DFT results

the bcc V(110) surface (6.4 Å film) was studied in PBEsol, where its density of states within about 0.2 eV of the Fermi energy equals 1.690 states/eV per atom.
Within PBE, the (11-20) surface of CaInAl2As (space group P3m1) (6.6 Å film) (remark: doubtful) is found to have a density of states within about 0.2 eV of the Fermi energy of 0.490 states/eV per atom.